Calculated properties

Mo2CoB2 [Immm, #71] ((011)-oriented single crystal, current in the (011) plane at 90° to [100], completely diffuse boundary scattering at the surfaces) was studied in r²SCAN + a Boltzmann size-effect model (remark: not checked against measurements; its bulk resistivity comes from a calculation that missed its lab check), where its square-wire resistivity at 295 K (5 nm wide) equals 48.0 μΩ cm, its square-wire resistivity at 295 K (10 nm wide) equals 35.5 μΩ cm and its square-wire resistivity at 295 K (20 nm wide) equals 29.3 μΩ cm.

TiNi2Cu [Pmmn, #59] ((001)-oriented top face, current direction [100], single-crystalline, specularity p = 0, a axis shorter than b) was studied in r²SCAN + a Boltzmann size-effect model (remark: not checked against measurements; its bulk resistivity comes from a calculation that missed its lab check), where its square-wire resistivity at 295 K (5 nm wide) equals 29.4 μΩ cm, its square-wire resistivity at 295 K (10 nm wide) equals 19.4 μΩ cm and its square-wire resistivity at 295 K (20 nm wide) equals 14.5 μΩ cm.

Within r²SCAN + a Boltzmann size-effect model, B20 PdAl ((111) single crystal, transport along [10-1], fully diffuse surface scattering (p = 0)) (remark: not checked against measurements; its bulk resistivity comes from a calculation that missed its lab check; leaves out conduction by topological surface states) is found to have a square-wire resistivity at 295 K (5 nm wide) of 52.1 μΩ cm, a square-wire resistivity at 295 K (10 nm wide) of 32.6 μΩ cm and a square-wire resistivity at 295 K (20 nm wide) of 22.6 μΩ cm.

Within r²SCAN + a Boltzmann size-effect model, C49 zirconium disilicide ((001) single crystal, transport along [100], fully diffuse surface scattering (p = 0)) (remark: not checked against measurements; its bulk resistivity comes from a calculation that missed its lab check) is found to have a square-wire resistivity at 295 K (5 nm wide) of 57.2 μΩ cm, a square-wire resistivity at 295 K (10 nm wide) of 35.9 μΩ cm and a square-wire resistivity at 295 K (20 nm wide) of 24.8 μΩ cm.

Os2Al3 [I4/mmm, #139] (Fuchs–Sondheimer p = 0, no grain-boundary scattering, averaged over orientations) was studied in r²SCAN + a Boltzmann size-effect model (remark: not checked against measurements; its bulk resistivity comes from a calculation that missed its lab check), where its square-wire resistivity at 295 K (5 nm wide) equals 67.4 μΩ cm, its square-wire resistivity at 295 K (10 nm wide) equals 43.7 μΩ cm, its square-wire resistivity at 295 K (20 nm wide) equals 31.7 μΩ cm and its square-wire resistivity at 295 K (50 nm wide) equals 24.7 μΩ cm.

B2 ScCu ((110)-oriented single crystal, current in the (110) plane at 90° to [001], completely diffuse boundary scattering at the surfaces) was studied in r²SCAN + a Boltzmann size-effect model (remark: not checked against measurements; its bulk resistivity comes from a calculation that missed its lab check), where its square-wire resistivity at 295 K (5 nm wide) equals 41.0 μΩ cm, its square-wire resistivity at 295 K (10 nm wide) equals 31.3 μΩ cm and its square-wire resistivity at 295 K (20 nm wide) equals 26.6 μΩ cm.

Mg2Ni3Si [R-3m] (averaged over orientations, single crystal with fully diffuse surfaces) was studied in PBEsol + a Boltzmann size-effect model (remark: not checked against measurements; its bulk resistivity comes from a calculation that missed its lab check), where its square-wire resistivity at 295 K (5 nm wide) equals 69.7 μΩ cm, its square-wire resistivity at 295 K (10 nm wide) equals 44.2 μΩ cm, its square-wire resistivity at 295 K (20 nm wide) equals 31.1 μΩ cm and its square-wire resistivity at 295 K (50 nm wide) equals 23.2 μΩ cm.

C14 ScRu2 ((11-20) single crystal, transport along [0001], fully diffuse surface scattering (p = 0)) was studied in r²SCAN + a Boltzmann size-effect model (remark: not checked against measurements; its bulk resistivity comes from a calculation that missed its lab check), where its square-wire resistivity at 295 K (5 nm wide) equals 53.8 μΩ cm, its square-wire resistivity at 295 K (10 nm wide) equals 49.3 μΩ cm and its square-wire resistivity at 295 K (20 nm wide) equals 47.0 μΩ cm.